First-principles data

- titanium vanadium carbide TiVC2 [P4/mmm]: MACE-MPA-0 (machine-learned potential) lowest optical phonon at the zone centre (negative if imaginary) 241.3 cm⁻¹